We ran HSE06 on ordered Sr0.5Ca0.5CuO2 [Amm2] and found that its computed least direct gap is 3.39 eV. We ran r²SCAN on Y4Ir2InGe4 [C2/m] and found that its electrons per atom (filled shells, In 5p) is 2.2, its band centre from the Fermi level (filled shells, In 5p) is -2.92 eV, its electrons per atom (filled shells, Ge 4s) is 1.3, its band centre from the Fermi level (filled shells, Ge 4s) is -9.36 eV, its electrons per atom (filled shells, Ge 4p) is 2.9 and its band centre from the Fermi level (filled shells, Ge 4p) is -3.44 eV.